Calculated properties

compound  space group  theory  result  experiment
inverse Heusler Fe₂CoGa  -  r²SCAN  density 8.49 g/cm³; energy above competing phases 69 meV/atom; cohesive energy 4.34 eV/atom; states at Fermi level 0.69 per eV per atom  -
LuScIr₂  No. 225  r²SCAN  density 14.27 g/cm³; energy above competing phases 22 meV/atom; cohesive energy 6.70 eV/atom; states at Fermi level 0.26 per eV per atom  -
Li4SeBr2  R3m  r2SCAN+rVV10  density 3.08 g/cm³; energy above competing phases 62 meV/atom; cohesive energy 3.27 eV/atom  -
Sc₂Fe₂Ge₂C  No. 12  r²SCAN  density 5.77 g/cm³; energy above competing phases -16 meV/atom; cohesive energy 5.21 eV/atom; states at Fermi level 0.35 per eV per atom  -
ZrSeCl3  P2/c  r2SCAN+D4  density 3.30 g/cm³; energy above competing phases 58 meV/atom  -
Sr₂Y₄As₃  No. 164  r2SCAN+rVV10  density 4.31 g/cm³; cohesive energy 4.54 eV/atom  -
ZrGa2  Fd-3m  r²SCAN  density 7.52 g/cm³; cohesive energy 4.34 eV/atom; states at Fermi level 0.13 per eV per atom  -
LaAu₅  No. 216  r²SCAN  density 15.26 g/cm³; cohesive energy 4.04 eV/atom; states at Fermi level 0.51 per eV per atom  -
Tl₃PO₃S  No. 173  r2SCAN+rVV10  density 6.93 g/cm³; energy above competing phases 44 meV/atom; cohesive energy 4.15 eV/atom  -
BaCdSe₂  No. 156  r2SCAN+rVV10  density 5.16 g/cm³; energy above competing phases 172 meV/atom; cohesive energy 3.65 eV/atom  -
K₂PoI₆  No. 225  r2SCAN+rVV10  density 4.40 g/cm³; energy above competing phases 51 meV/atom; cohesive energy 2.32 eV/atom  -
CaRuSi  No. 129  r2SCAN+rVV10  density 4.74 g/cm³; energy above competing phases -60 meV/atom; cohesive energy 5.28 eV/atom; states at Fermi level 0.34 per eV per atom  -
SrAlNbO5  C2/c  r²SCAN  density 4.49 g/cm³; cohesive energy 6.47 eV/atom  -
Bi8GaB23S48  P1  r²SCAN  density 2.95 g/cm³; energy above competing phases 23 meV/atom; cohesive energy 4.28 eV/atom  -
Tl₂CdSnTe₄  No. 121  r2SCAN+rVV10  density 7.31 g/cm³; energy above competing phases -17 meV/atom; cohesive energy 2.82 eV/atom  -
In3AsSe3  Cmc21  r2SCAN+rVV10  density 5.47 g/cm³; energy above competing phases 2 meV/atom; cohesive energy 3.31 eV/atom  -
RbBi₂F₇  No. 12  r²SCAN  density 5.67 g/cm³; cohesive energy 3.83 eV/atom  -
Lu₂RuTl  No. 123  r²SCAN  density 12.43 g/cm³; energy above competing phases -53 meV/atom; cohesive energy 4.77 eV/atom; states at Fermi level 0.37 per eV per atom  -
Pb3SnS3I2  P3m1  r2SCAN+rVV10  density 6.62 g/cm³; energy above competing phases 42 meV/atom; cohesive energy 3.39 eV/atom  -
Au₃Si  No. 62  r²SCAN  density 14.65 g/cm³; energy above competing phases 97 meV/atom; cohesive energy 3.66 eV/atom; states at Fermi level 0.29 per eV per atom  -
Y₃Ge₃H₂  No. 63  r2SCAN+rVV10  density 5.88 g/cm³; energy above competing phases 14 meV/atom; cohesive energy 4.61 eV/atom; states at Fermi level 0.31 per eV per atom  -
alpha-TiO  C2/m  r²SCAN  density 4.95 g/cm³; energy above competing phases 55 meV/atom; cohesive energy 6.51 eV/atom; states at Fermi level 0.12 per eV per atom  density 4.93 g/cm³ (α, monoclinic, theoretical density); TiO (phase not stated): cohesive energy 6.44 eV per atom
LiIrAl₂  No. 225  r²SCAN  density 7.78 g/cm³; energy above competing phases -30 meV/atom; cohesive energy 4.75 eV/atom; states at Fermi level 0.37 per eV per atom  -
CaMg₇B₂  No. 156  PBEsol  density 1.98 g/cm³; states at Fermi level 0.39 per eV per atom  -
ScNi₂Si₃  No. 139  r²SCAN  density 4.86 g/cm³; energy above competing phases 12 meV/atom; cohesive energy 5.23 eV/atom; states at Fermi level 0.37 per eV per atom  -
Pd₃Bi₂Te₂  No. 164  r²SCAN  density 9.83 g/cm³; energy above competing phases 29 meV/atom; cohesive energy 3.38 eV/atom; states at Fermi level 0.45 per eV per atom  -
dimagnesium silicide  No. 62  r²SCAN  density 2.17 g/cm³; energy above competing phases 89 meV/atom; cohesive energy 2.81 eV/atom; states at Fermi level 0.12 per eV per atom  Mg2Si (fluorite, Fm-3m): density 1.94 g/cm³ (293 K)
Ba3H4I2  P3m1  r2SCAN+rVV10  density 4.89 g/cm³; energy above competing phases 16 meV/atom; cohesive energy 3.29 eV/atom  -
strontium digallide  No. 141  r²SCAN  density 5.00 g/cm³; energy above competing phases 52 meV/atom; cohesive energy 3.05 eV/atom; states at Fermi level 0.57 per eV per atom  -
KI₃Cl₂  No. 13  r2SCAN+rVV10  density 3.86 g/cm³; cohesive energy 2.16 eV/atom  -
Na3Mg3CuPb2  P-62m  r²SCAN  density 4.73 g/cm³; energy above competing phases 151 meV/atom; cohesive energy 2.06 eV/atom; states at Fermi level 0.43 per eV per atom  -
Sr2NbSbO6  R3  r²SCAN  density 5.05 g/cm³; cohesive energy 5.65 eV/atom  -